Calculated properties

With DFT-r2SCAN, we obtain for Y5ZrRu6 [#71] a number of electrons in occupied 4d states per Y atom of 2.1, an occupied Y 4d band center relative to the Fermi level of -1.88 eV, a number of electrons in occupied 4d states per Zr atom of 2.8, an occupied Zr 4d band center relative to the Fermi level of -2.12 eV, a number of electrons in occupied 4d states per Ru atom of 7.5 and an occupied Ru 4d band center relative to the Fermi level of -1.57 eV.